Computed values

GGA-PBE gives ferroelectric lithium metaniobate (R3c) (biaxial ε$_{∥}$ = +1.5%, (0001) plane) a lattice strain perpendicular to the (0001) planes of -0.784 %.
r²SCAN predicts that N$_{4}$Nb$_{2}$TaTi (P3m1) (biaxial ε$_{∥}$ = -3%, (0001) plane) has a lattice strain perpendicular to the (0001) planes of 1.442 %.
GGA-PBEsol predicts that ordered KCl$_{0.5}$Br$_{0.5}$ (R-3m) (biaxial ε$_{∥}$ = +2.25%, (0001) plane) has a lattice strain perpendicular to the (0001) planes of -2.521 %.
r²SCAN gives MoRu$_{3}$ (P6$_{3}$/mmc) (biaxial ε$_{∥}$ = +3%, (0001) plane) a lattice strain perpendicular to the (0001) planes of -2.035 %.
GGA-PBEsol gives N$_{5}$Nb$_{2}$TaZr$_{2}$ (R3m) (biaxial ε$_{∥}$ = -0.75%, (0001) plane) a lattice strain perpendicular to the (0001) planes of 0.789 %.
LDA predicts that InAlNSb (R3m) (+2% biaxial strain in the (0001) plane) has a lattice strain perpendicular to the (0001) planes of -1.363 %.
GGA-PBE predicts that cinnabar-type mercury(II) telluride (biaxial ε$_{∥}$ = -1%, (0001) plane) has a lattice strain perpendicular to the (0001) planes of 0.461 %.
GGA-PBEsol gives ordered Hf$_{0.5}$Zr$_{0.5}$ (P-6m2) (biaxial ε$_{∥}$ = +1%, (0001) plane) a lattice strain perpendicular to the (0001) planes of -0.771 %.